binary-encounter-Bethe (BEB) theory on Hartree-Fock orbitals with an ωB97M-V threshold gives gaseous GaMe2(nPr) (name: dimethyl(propyl)gallium) (remark: this method missed its lab check) a peak total electron-impact ionization cross section of 17.3 Å².